{"compound": "gas-phase dissociation Pd(OH)(Me-amd) → Pd(Me-amd) + OH", "system": "Me-amd: N,N'-dimethylacetamidinato", "method": "B2GP-PLYP-D3(BJ)//ωB97X-D3(BJ)", "remark": "not checked against measurements", "0 K bond dissociation energy [eV]": 3.05}
{"compound": "a-InGaZnO (In:Ga:Zn = 1:1:2)", "system": "O atom (bonded to 1 In, 1 Ga and 2 Zn; 3.07 Å from the defect) at an O vacancy holding two H (charge +2; as one H on metal and a hydroxyl; the missing O was bonded to 2 In and 2 Zn; nearest metals Zn at 1.9 Å, In at 2.2 Å, In at 2.5 Å, Zn at 2.6 Å and Ga at 3.3 Å)", "method": "LAK on r²SCAN geometries", "remark": "such values missed their lab check; a learned potential made the glass", "¹⁷O NMR quadrupolar coupling parameter C_Q [MHz]": -1.88}